crystal	space group	functional	computed surface bandgap Eg [eV]
monoclinic K₃BS₃	P2₁/c, no. 14	a search for surface states (r²SCAN+rVV10)	2.93
wittichenite BiCu₃S₃	-	a search for surface states (r²SCAN+rVV10)	0.90